Simulation summary

At the r2SCAN+rVV10 with HSE06 band edges level, a R-3 CaPtF6(01-12)/P-4m2 InGaP2(100) [zincblende (110)] junction shows a VBO (CaPtF6 relative to InGaP2) of -3.75 eV and a CBO (CaPtF6 relative to InGaP2) of -0.882 eV.
According to HSE06 with spin–orbit coupling, the AlAs–AlAs1−xSbx (x = 0.25) heterointerface on a (001) AlAs0.75Sb0.25 substrate has a CBO (AlAs0.75Sb0.25 relative to AlAs) of 0.113 eV, a VBO (AlAs relative to AlAs0.75Sb0.25) of -0.286 eV, a calculated E_g(AlAs) of 1.79 eV and a calculated E_g(AlAs0.75Sb0.25) of 1.62 eV.
According to r2SCAN+rVV10, the P-3m1 Sb2Te(0001)/Im-3m Mo(111) interface has a work of separation W_sep of 2.88 J m-2, a closest atomic contact across the interface of 2.77 Å and a junction contact potential of 0.678 eV.
According to r2SCAN+rVV10 with HSE06 band edges, a P-3m1 ZrTe2(0001)/Pnma Tl2BeF4(100) Schottky contact (remark: this method failed a lab check: a barrier's change between two metals on one substrate) has an n-SBH of 3.01 eV and a p-SBH of 2.06 eV.
At the r2SCAN+rVV10 with HSE06 band edges level, a CuZn(110) coating on SnO2-ended BaSnO3(001) shows an n-SBH of 0.00409 eV.
According to r²SCAN, monoclinic Al1 Sn1 Ti6 (space group P21/m) (nonmagnetic calculation) has a mean atomic volume of 17 Å3/atom.
At the r2SCAN+rVV10 level, R-3m As(0001) on Fm-3m Cu(111) shows a work of separation W_sep of 1.39 J m-2, a closest atomic contact across the interface of 2.34 Å and a junction contact potential of -0.448 eV.
According to r2SCAN+rVV10 with HSE06 band edges, a P-4m2 Si3Ge(210) [diamond structure (310)]/P42/mnm GeO2(100) junction has a VBO (Si3Ge relative to GeO2) of 3.64 eV and a CBO (Si3Ge relative to GeO2) of 0.719 eV.